formula & space group & case & functional & remark & E(ε) − E(0) [meV per atom] & ⟨σ$_∥$⟩ (tension positive) [GPa] \\
\hline
KSn4P3O12 & R3c & +1.2% biaxial strain in the (0001) plane & SevenNet-l3i5 (machine-learned potential) & doubtful: this method may have relaxed the cell to another structure than the given one & 0.438 & 0.306 \\